[SCAN+rVV10] orthorhombic CsO4I (space group Pnma), (001) surface, 21.6 Å film (remark: doubtful: it includes the strain energy of another functional's geometry): E_surf = 0.17 J/m^2
[PET-OMat-S (machine-learned potential)] IrCo₂Ni (112̄0) surface (space group P6̄m2), 6.5 Å slab: E_surf = 2.48 J/m^2
[EAM (force field)] Ti₃Co₂Al (110) surface (space group P4/mmm), 8.0 Å slab: E_surf = 1.50 J/m^2
[PBEsol+D3] BaLaNO (112̄0) surface (space group R3m), 11.3 Å slab (remark: doubtful: it includes the strain energy of another functional's geometry): E_surf = 1.03 J/m^2